Simulation summary

* a-In-Zn-O (cation ratio In:Zn = 5:1), O atom (bonded to 4 In; 3.87 Å from the defect) at interstitial H (charge -1; as a hydroxyl; nearest metals Zn at 2.5 Å, Zn at 2.6 Å, In at 2.7 Å, In at 2.7 Å and In at 2.8 Å): DFT-r2SCAN (remark: such values missed their lab check; a learned potential made the glass; it may ionize in a larger cell; metals trap two of the electrons, and in HSE06 such forms are almost never as stable as charge +1) electric quadrupole coupling constant C_Q of the O-17 nucleus 1.74 MHz, η_Q 0.37
* amorphous In-Ga-Zn oxide (In:Ga:Zn = 1:2:1), O atom (bonded to 3 Ga; 3.70 Å from the defect) at an O vacancy (charge 0; the missing O was bonded to 1 In, 1 Ga and 1 Zn; nearest metals Ga at 1.6 Å, Zn at 1.8 Å, In at 2.5 Å, Zn at 3.2 Å and Ga at 3.3 Å): HSE06 on r2SCAN geometries (remark: such values missed their lab check; a learned potential made the glass) electric quadrupole coupling constant C_Q of the O-17 nucleus 5.31 MHz
* W interstitial in a-Cu50Zr50, initially placed in the largest voids and relaxed, averaged over sites: DFT-r2SCAN (remark: a learned potential made the glass) Bader effective charge of W at the easiest hop's saddle, positive for electron loss -1.28 e, Bader volume of W at the transition state of the easiest hop 23.8 Å³, magnetic moment of W at the saddle point of the lowest-barrier hop 0 μB, d_min(W–X), X = any atom, at the lowest-energy-barrier saddle point 2.52 angstrom
* H-elimination step cyclo[CH2CH2CH2CH2CH2CH]* → cyclo[CH2CH2CH2CH2CHCH]* + H* on an Ir(100) slab: RPBE//rev-vdW-DF2 (remark: not checked against measurements) reaction energy relative to isolated adsorbed species, without coadsorbate interactions -0.44 eV
* the reaction AlCl2I* → AlCl2* + I* on Al-terminated Ni2Al3(10-11): rev-vdW-DF2 breaking Al-I bond distance at the TS 3.67 angstrom, ν‡ (magnitude of the imaginary frequency, fixed slab) 24 cm⁻¹, q_Bader(ads) at the TS -1.45 e, zero-point energy correction to the forward activation energy -0.01 eV
* amorphous In-Zn oxide (In:Zn = 1:2), Zn atom (bonded to 4 O; 3.23 Å from the defect) at interstitial H (charge -1; as a hydroxyl; nearest metals Zn at 2.5 Å, Zn at 2.5 Å, In at 2.7 Å, In at 2.9 Å and Zn at 3.0 Å): DFT-r2SCAN (remark: not checked against measurements; a learned potential made the glass; it may ionize in a larger cell; metals trap two of the electrons, and in HSE06 such forms are almost never as stable as charge +1; includes a lasting rearrangement of the glass; without the cell's charged background, about 0.2 eV higher per unit of positive charge; with the core hole its sign may differ) initial-state Zn 1s core-level shift (CLS) from the mean Zn binding energy in the defect-free film -0.28 eV, Zn 1s BE shift (initial state only, same atom, defective minus pristine) -0.25 eV
* H-terminated Ge(001)-(2×1), neutral N atom on Ge's site, 1.28 nm² surface cell: rev-vdW-DF2//r2SCAN+rVV10 (remark: r2SCAN+rVV10 missed its lab check; may include the trapping of the dopant's carrier) E(top layer) − E(layer 9) -1.39 eV, segregation energy from the ninth to the third atomic layer (under a dimer row), negative if favourable -0.51 eV, segregation energy from the ninth to the fourth atomic layer (under a dimer row), negative if favourable -0.27 eV, energy of the atom in the sixth layer relative to the ninth layer -0.03 eV, segregation energy, layer 9 → top layer, referenced to ½ H2 for the H released from that site, negative if favourable -1.00 eV
* 2H polytype of WS2 (P63/mmc) with antimony replacing 6.25% of the sulfur (2.3×10²¹ dopant atoms per cm³), layered bulk, periodic dopants (q = 0), undoped r2SCAN+rVV10 cell, w/o SOC: HSE06 on r2SCAN+rVV10 geometries (remark: not checked against measurements; its carriers are neither clearly free nor bound) calculated dopant-induced band-gap change ΔE_g between host-derived band edges -0.243 eV